crystal	symmetry	theory	result
C12H9ClN2O4S	Cc	r2SCAN+rVV10	electric field gradient Vzz at S 3.26 ×10²¹ V/m²; EFG asymmetry parameter η at the S site 0.20; absolute value of eQV_zz/h at the sulfur nucleus 5.46 MHz; highest NQR transition frequency for S 2.75 MHz; electric field gradient Vzz at Cl 35.1 ×10²¹ V/m²; EFG asymmetry parameter η at the Cl site 0.10
YMgScS4	Imma	r2SCAN meta-GGA	elastic tensor component C11 110 GPa; elastic tensor component C12 40.4 GPa; elastic tensor component C13 55.4 GPa; elastic tensor component C22 115 GPa; elastic tensor component C23 59.2 GPa; elastic tensor component C33 97.3 GPa
O8P2PbTc	C2/m, #12	r2SCAN meta-GGA	average volume per atom 13.2 Å³ per atom
HfPtAl intermetallic	P-62m, #189	r2SCAN meta-GGA	average Hf Bader charge 1.77 e; average Pt Bader charge -3.51 e; average Al Bader charge 1.74 e